Calculated properties

Formula; System; Method; Remark; Adsorption energy of the intact molecule, negative when bound [eV]
bare TiN(100); "tricarbonyl(1,3-cyclohexadiene)ruthenium adsorbed on a full inhibitor layer of trimethoxy(propyl)silane (bound by Si(nPr)(OMe)3 → SiC5H13O2* + CH3O*; 1.7 per nm²), less one molecule per cell,, 1.78 nm² cell"; rev-vdW-DF2//r²SCAN+rVV10; not checked against measurements; -0.64